First-principles data

electron-attachment-induced fragmentation of vapor-phase RuBr2(CO)2 into RuBr(CO)2⁻ and neutral Br | ωB97M-V//ωB97X-D3(BJ) (remark: not checked against measurements) | thermochemical threshold E_th(0 K): -0.24 eV